Simulation summary

DFT (LDA) predicts that the (0001) face of PbTi3 (space group P6_3/mmc) (t_film = 9.5 Å) has a work function of 4.08 eV.
DFT (LDA) predicts that the (11-20) face of CrNaSe2 (space group R-3m) (t_film = 3.8 Å) has a work function of 4.31 eV.